Computed values

We ran r²SCAN on Na₃Ag₃As₂ (R3̄m, #166) and found that its cell volume per atom is 23.1 A^3/atom.